Calculated properties

compound; space group; theory; threshold energy for direct absorption of 1 per micrometer [eV]; computed optical absorption onset relative to Eg [eV]; threshold energy for direct absorption of 10 per micrometer [eV]; direct optical absorption coefficient α at λ = 589 nm [per μm]; limiting efficiency of a 0.5-micrometre-thick solar cell based on the direct absorption spectrum [%]
Co2P2O7·2H2O; #14; r2SCAN+U shifted to the HSE06 gap; 4.97; 0.09; 7.08; 0.00; 0.0